Computed values

- CaInSe2 (calcium indium selenide) (space group P4/mmm, #123): PET-OMAD-S (machine-learned potential) Hill shear modulus 21.83 GPa, Young's modulus (Voigt–Reuss–Hill average) 57.13 GPa, C11 82.52 GPa, C12 40.78 GPa, C13 26.77 GPa, C33 93.65 GPa